## tetradymite (Bi2Te2S), ultrathin sheet, 1 layer
LDA results
electron effective mass: 0.09 electron masses

## thortveitite-type In2Ge2O7 (space group C2/m), (110) surface, 10.6 Å film
HSE06 results
electron affinity: 5.46 eV

## ordered Si0.5Ge2.5N4 (space group R-3m)
PET-OMAD-S (machine-learned potential) results
volume: 9.6 Å³ per atom

## FeNi5Ga2N2 (space group I4/mmm)
LDA results
magnetic moment: 0.21 μB per atom